B3LYP-D4/C-PCM with no outer waters gives aqueous [Co(NH2OH)2(H2O)4]²⁺ (octahedral, quartet, ligand bound by 1 O on N and 1 amine N, protonated at O on N and amine N; ligand, in any protonation state: hydroxylamine) a bond length from Co to the ligand's O on N of 2.042 Å, a distance from the Co center to the coordinated amine nitrogen of 2.155 Å, a shortest Co–O_w bond distance of 2.126 Å and a longest Co–OH2 bond length of 2.170 Å.